formula	case	method	remark	Zn–S distance between the reacting atoms in the transition state [angstrom]	C–Ti distance between the reacting atoms in the transition state [angstrom]	Zn–C distance between the reacting atoms in the transition state [angstrom]
bare (100) face of TiN	reaction [C4H9S]* + ZnEt2 → Et* + [C4H9S]ZnEt (ZnEt2 = diethylzinc) at a full inhibitor layer of butanethiol (bound by BuSH → C4H9S* + ½ H2; 5.6 per nm²), less one molecule per cell,, 1.78 nm² cell	r2SCAN+rVV10	the reference layer relaxed to a lower form	2.40	2.38	2.14